[r2SCAN] pyrite platinum pernitride(100) surface: E_vac − E_F = 4.86 eV
[r2SCAN] In3Te2S(010) surface [Imm2, no. 44]: E_vac − E_F = 3.97 eV
[r2SCAN] Cr2FeTe4(20-1) surface [C2/m, no. 12]: E_vac − E_F = 4.76 eV
[r2SCAN+rVV10] Al2NiZr(021) surface [Cmcm, no. 63], without spin polarization: E_vac − E_F = 4.00 eV
[r2SCAN] InRh5Ca3(10-11) surface [P-3m1, no. 164]: E_vac − E_F = 2.70 eV
[r2SCAN] PtFeSb5As(010) surface [C2/m, no. 12], without spin polarization: E_vac − E_F = 4.65 eV
[LDA] AlNb4Ti(103) surface [P4/mmm, no. 123]: E_vac − E_F = 4.69 eV
[r2SCAN] CdPtSc(011) surface [Cmcm, no. 63]: E_vac − E_F = 3.88 eV
[r2SCAN] rock-salt tin arsenide(100) surface [Fm-3m, no. 225]: E_vac − E_F = 4.28 eV
[r2SCAN+rVV10] scandium monosulfide (ScS) [P63/mmc, no. 194], (10-12)-oriented surface: E_vac − E_F = 2.90 eV
[r2SCAN] Tc4MoSi3(001) surface [I4/mcm, no. 140]: E_vac − E_F = 4.46 eV
[r2SCAN] Pd5Al3 [Pbam], (041) surface: E_vac − E_F = 4.85 eV
[r2SCAN] germanium arsenide (GeAs) [Pbam, no. 55], (110)-oriented surface: E_vac − E_F = 4.95 eV
[r2SCAN] Ru2LiSi(210) surface [Fm-3m, no. 225]: E_vac − E_F = 3.69 eV
[r2SCAN] tantalum diantimonide (TaSb2) [C2/m, no. 12], (20-1)-oriented surface: E_vac − E_F = 4.83 eV
[r2SCAN] TiZrN2(100) surface [I41/amd, no. 141]: E_vac − E_F = 2.38 eV